First-principles data

r2SCAN+rVV10 run on α-cristobalite SiO2(101) with 4.9 single silanols per nm², band of the bend of OH bonded to Si (one mode per cell) at the reacting site after the step Hf-O-H* + Hf(NMe2)4 → Hf-O-Hf(NMe2)3* + HNMe2 (earlier: HfCl4 binds at O-H and loses Cl as HCl, then H2O replaces the grafted group's Cl with OH, releasing HCl (three times)), 1.6 nm² cell (remark: not checked against measurements; the product may have lower forms) finished: surface-normal component of the infrared intensity per cell = 11 km/mol
r2SCAN+rVV10 run on otherwise H-covered Si(001)-2×1, with its top layer of Ge, band of the symmetric Ge-B stretch of BH2 bonded to two Ge (one mode per cell) at the reacting site after the step B2H6(g) → BH3* + BH3(g) (at the two atoms of one dimer (bare Ge and bare Ge)), 2.4 nm² cell (remark: not checked against measurements; the product may have lower forms) finished: surface-normal component of the infrared intensity per cell = 0.6 km/mol